DFT results

formula, space group, method, result
Ni7PdPt4, P-1, r2SCAN, shortest Ni–Pt distance 2.53 Å; shortest Ni–Ni bond length 2.56 Å; shortest Ni–Pd distance 2.60 Å
Cs5RbZnFeO5, Cm, r²SCAN+U, shortest Fe–O distance 1.87 Å; shortest Zn–O distance 1.89 Å; shortest Cs–O distance 2.85 Å; shortest Rb–O distance 2.93 Å
Ta₃CrAl₂C₂, "P3m1, #156", r2SCAN, shortest Cr–C distance 2.01 Å; shortest Ta–C distance 2.16 Å; shortest Cr–Al distance 2.79 Å; shortest Ta–Al distance 2.84 Å
Ag₂Zn₅Ga₅, "C2/m, #12", r2SCAN, shortest Ag–Zn distance 2.65 Å; shortest Zn–Ga distance 2.65 Å; shortest Zn–Zn bond length 2.65 Å; shortest Ag–Ga distance 2.66 Å